Calculated properties

According to rev-vdW-DF2, trigonal TiRuBr6 (P-31m, #162) (+1% biaxial strain parallel to (0001), zero out-of-plane strain) has an energy relative to the unstrained structure of 0.181 meV atom⁻¹ and a ⟨σ∥⟩ (tension positive) of 0.301 GPa.
According to Stillinger-Weber (force field), rhombohedral Hg5SSeTe3 (R3m, #160) ((0001) plane strained biaxially by -0.8%) has an energy relative to the unstrained structure of 0.931 meV atom⁻¹ and a ⟨σ∥⟩ (tension positive) of -0.607 GPa.